F-terminated Si(111) with one F per top-layer Si atom, etch step (*Si)3SiF + HF(g) → (*Si)2SiF2 + *SiH (HF breaking the Si-Si back bond), 1.15 nm² surface cell
functional: transition-state theory on RPBE//r2SCAN+rVV10
remark: r2SCAN+rVV10 missed its lab check on barriers
log10 of the rate of crossing the barrier in s⁻¹ (from the gas at 1 Torr, per free site, 25 °C): -28.4
log10 of the rate of crossing the barrier in s⁻¹ (from the gas at 1 Torr, per free site, 250 °C): -15.0
log10 of the rate of crossing the barrier in s⁻¹ (from the gas at 1 Torr, per free site, 600 °C): -7.7

amorphous SiO2 with 1.4 free OH per nm², ligand transfer O* + SF4 → O-SF3* + F*, which hands F to a top Si atom (originally bonded to 4 O), 1.45 nm² cell
functional: transition-state theory on rev-vdW-DF2//r2SCAN+rVV10
remark: not checked against measurements; one patch of a glass that a learned potential made; the site is in a strained three-membered ring; the surface is metastable, as it has a lower form
log10 of the rate of crossing the barrier in s⁻¹ (from the gas at 1 Torr, per free site, 150 °C): -2.7
log10 of the rate of crossing the barrier in s⁻¹ (from the gas at 1 Torr, per free site, 250 °C): -2.1
log10 of the rate of crossing the barrier in s⁻¹ (from the gas at 1 Torr, per free site, 350 °C): -1.7
log10 of the rate constant of crossing the barrier in s⁻¹ (from the adsorbed state, 150 °C): 4.0
log10 of the rate constant of crossing the barrier in s⁻¹ (from the adsorbed state, 250 °C): 5.4
log10 of the rate constant of crossing the barrier in s⁻¹ (from the adsorbed state, 350 °C): 6.3

H-terminated Si₀.₅Ge₀.₅(100)-(2×1) surface with one H per dimer atom, etch step (*Si)2(*SiH)GeH + HF(g) → (*Si)2GeHF + *SiH2 (HF breaking the Ge-Si dimer bond), initial Ge site coordination: 1 H at 1.54 Å + 3 Si at 2.40/2.41/2.44 Å, A_cell = 1.22 nm²
functional: transition-state theory on rev-vdW-DF2//r2SCAN+rVV10
remark: r2SCAN+rVV10 missed its lab check on barriers; one random arrangement of the alloy
log10 of the rate of crossing the barrier in s⁻¹ (from the gas at 1 Torr, per free site, 25 °C): -17.3
log10 of the rate of crossing the barrier in s⁻¹ (from the gas at 1 Torr, per free site, 250 °C): -8.4
log10 of the rate of crossing the barrier in s⁻¹ (from the gas at 1 Torr, per free site, 600 °C): -3.6
log10 of the rate constant of crossing the barrier in s⁻¹ (from the adsorbed state, 25 °C): -10.2